r2SCAN + spin-orbit coupling run on Co2Ga3RhZr3 in P-62m, No. 189 finished: local orbital moment on Co for spin quantisation along the c axis = 0.045 Bohr magnetons
r2SCAN + spin-orbit coupling run on Mn2Ni3P in R-3m, No. 166 finished: local orbital moment on Mn for spin quantisation along the c axis = 0.011 Bohr magnetons, local orbital moment on Mn for spin quantisation along the a axis = 0.011 Bohr magnetons
r2SCAN + spin-orbit coupling run on CFeMn2Ta in P4/mmm, No. 123 finished: local orbital moment on Mn for spin quantisation along the c axis = 0.020 Bohr magnetons, local orbital moment on Fe for spin quantisation along the a axis = 0.036 Bohr magnetons
r2SCAN + spin-orbit coupling run on Cr4Cu2MgS8 in R-3m, No. 166 finished: Cu orbital magnetic moment (spin quantization axis along [0.48 1 0]) = 0.005 Bohr magnetons
r2SCAN + spin-orbit coupling run on CoIrPtTa in Pmmm, No. 47 finished: local orbital moment on Ta for spin quantisation along the c axis = 0.009 Bohr magnetons, local orbital moment on Co for spin quantisation along the c axis = 0.042 Bohr magnetons
r2SCAN + spin-orbit coupling run on Al5FeRu4 in P4/mmm, No. 123 finished: local orbital moment on Fe for spin quantisation along the a axis = 0.056 Bohr magnetons
r2SCAN + spin-orbit coupling run on Br4Cl4CrLi5 in Cmmm, No. 65 finished: Cr orbital magnetic moment (spin quantization axis along [0.05 1 0]) = 0.020 Bohr magnetons, Br orbital magnetic moment (spin quantization axis along [0.05 1 0]) = 0.004 Bohr magnetons
r2SCAN + spin-orbit coupling run on CrRh in C2/m, No. 12 finished: Cr orbital magnetic moment (spin quantization axis along [−0.14 1 −0.51]) = 0.008 Bohr magnetons, Rh orbital magnetic moment (spin quantization axis along [−0.14 1 −0.51]) = 0.012 Bohr magnetons, Cr orbital magnetic moment (spin quantization axis along [1 0.37 0.05]) = 0.000 Bohr magnetons, Rh orbital magnetic moment (spin quantization axis along [1 0.37 0.05]) = 0.010 Bohr magnetons
r2SCAN + spin-orbit coupling run on Ca2FeO6Sb in I4/m, No. 87 finished: local orbital moment on Fe for spin quantisation along the c axis = 0.014 Bohr magnetons, local orbital moment on Fe for spin quantisation along the a axis = 0.014 Bohr magnetons
r2SCAN + spin-orbit coupling run on P2Ru3V in Pmc2_1, No. 26 finished: local orbital moment on V for spin quantisation along the a axis = 0.007 Bohr magnetons, local orbital moment on V for spin quantisation along the c axis = 0.004 Bohr magnetons
r2SCAN + spin-orbit coupling run on AlCr2V3 in P4/mmm, No. 123 finished: local orbital moment on Cr for spin quantisation along the c axis = -0.006 Bohr magnetons, local orbital moment on Cr for spin quantisation along the a axis = -0.005 Bohr magnetons
r2SCAN + spin-orbit coupling run on CrGa2Mo5 in P-4m2, No. 115 finished: local orbital moment on Cr for spin quantisation along the c axis = 0.004 Bohr magnetons, local orbital moment on Cr for spin quantisation along the a axis = -0.004 Bohr magnetons
r2SCAN + spin-orbit coupling run on B4MgMn in Pbam, No. 55 finished: local orbital moment on Mn for spin quantisation along the a axis = -0.005 Bohr magnetons
r2SCAN + spin-orbit coupling run on Pt2CrAl in P4/mmm finished: local orbital moment on Cr for spin quantisation along the a axis = 0.038 Bohr magnetons
r2SCAN + spin-orbit coupling run on Cs2I6Tc in Fm-3m, No. 225 finished: local orbital moment on Tc for spin quantisation along the c axis = 0.100 Bohr magnetons, local orbital moment on Tc for spin quantisation along the a axis = 0.100 Bohr magnetons
r2SCAN + spin-orbit coupling run on M-type GdTaO4 in C2/c finished: Gd orbital magnetic moment (spin quantization axis along b) = 0.015 Bohr magnetons, Gd orbital magnetic moment (spin quantization axis along [0.65 0 1]) = 0.014 Bohr magnetons
r2SCAN + spin-orbit coupling run on MnPt5Zn2 in I4/mmm, No. 139 finished: local orbital moment on Mn for spin quantisation along the c axis = 0.029 Bohr magnetons, local orbital moment on Mn for spin quantisation along the a axis = 0.026 Bohr magnetons
r2SCAN + spin-orbit coupling run on Mo3MnB4 in Pmm2 finished: local orbital moment on Mn for spin quantisation along the a axis = 0.025 Bohr magnetons, local orbital moment on Mn for spin quantisation along the c axis = 0.021 Bohr magnetons
r2SCAN + spin-orbit coupling run on FeGa2Sc in Cmcm, No. 63 finished: local orbital moment on Sc for spin quantisation along the c axis = -0.006 Bohr magnetons, Sc orbital magnetic moment (spin quantization axis along b) = -0.007 Bohr magnetons, Fe orbital magnetic moment (spin quantization axis along b) = 0.064 Bohr magnetons
r2SCAN + spin-orbit coupling run on TiTaPt6 in P4/mmm finished: orbital magnetic moment of titanium with spins along [110] = 0.026 Bohr magnetons, orbital magnetic moment of tantalum with spins along [110] = -0.042 Bohr magnetons
r2SCAN + spin-orbit coupling run on FeIn2Ir2NiTi2 in P-4m2, No. 115 finished: local orbital moment on Fe for spin quantisation along the c axis = 0.060 Bohr magnetons, local orbital moment on Fe for spin quantisation along the a axis = 0.059 Bohr magnetons
r2SCAN + spin-orbit coupling run on Y2Co14Ga3 in R3m finished: local orbital moment on Ga for spin quantisation along the c axis = -0.002 Bohr magnetons, local orbital moment on Ga for spin quantisation along the a axis = -0.001 Bohr magnetons
r2SCAN + spin-orbit coupling run on V2FeNi in P4/mmm finished: local orbital moment on Fe for spin quantisation along the c axis = 0.037 Bohr magnetons, local orbital moment on Fe for spin quantisation along the a axis = 0.034 Bohr magnetons
r2SCAN + spin-orbit coupling run on CaVSi2O6 in C2/c finished: V orbital magnetic moment (spin quantization axis along [−0.80 0 1]) = -0.025 Bohr magnetons, V orbital magnetic moment (spin quantization axis along [0.41 0 1]) = -0.025 Bohr magnetons
r2SCAN + spin-orbit coupling run on FeNi12Zn3 in P4/mmm, No. 123 finished: local orbital moment on Fe for spin quantisation along the c axis = 0.052 Bohr magnetons, local orbital moment on Fe for spin quantisation along the a axis = 0.048 Bohr magnetons
r2SCAN + spin-orbit coupling run on MnO8P2Pb in C2/m, No. 12 finished: Mn orbital magnetic moment (spin quantization axis along [−0.59 0.09 1]) = -0.017 Bohr magnetons, Mn orbital magnetic moment (spin quantization axis along [1 −0.54 0.74]) = -0.017 Bohr magnetons
r2SCAN + spin-orbit coupling run on CoFe2NPt in P4/mmm, No. 123 finished: local orbital moment on Fe for spin quantisation along the c axis = 0.061 Bohr magnetons, local orbital moment on Co for spin quantisation along the c axis = 0.045 Bohr magnetons, local orbital moment on Fe for spin quantisation along the a axis = 0.065 Bohr magnetons
r2SCAN + spin-orbit coupling run on OScTiZr2 in P4/mmm, No. 123 finished: local orbital moment on Ti for spin quantisation along the a axis = -0.024 Bohr magnetons
r2SCAN + spin-orbit coupling run on CoCu5Pt4 in P-1, No. 2 finished: Co orbital magnetic moment (spin quantization axis along [1 −0.43 −0.63]) = 0.035 Bohr magnetons, Co orbital magnetic moment (spin quantization axis along [1 0.14 0.60]) = 0.035 Bohr magnetons
r2SCAN + spin-orbit coupling run on MnRbS3Sc in Cmcm, No. 63 finished: Mn orbital magnetic moment (spin quantization axis along [0.10 1 0]) = 0.007 Bohr magnetons, local orbital moment on Mn for spin quantisation along the c axis = 0.005 Bohr magnetons
r2SCAN + spin-orbit coupling run on HfFeCoB2 in I-4m2 finished: local orbital moment on Fe for spin quantisation along the c axis = 0.031 Bohr magnetons, local orbital moment on B for spin quantisation along the c axis = 0.001 Bohr magnetons, local orbital moment on B for spin quantisation along the a axis = -0.003 Bohr magnetons
r2SCAN + spin-orbit coupling run on CrHfS6Sc2 in R3, No. 146 finished: Cr orbital magnetic moment (spin quantization axis along [0.79 1 −0.03]) = -0.012 Bohr magnetons